Formula & Case & Theory & Remark & Transition-state energy (relative to the separated reactants) [eV] \\
\hline
bare tungsten(110) & reaction nPrCOOH → C4H7O* + O* + H* (in which further bonds part too; nPrCOOH = butanoic acid), 1.13 nm² cell & RPBE//r²SCAN+rVV10 & r2SCAN+rVV10 missed its lab check on barriers & 0.07 \\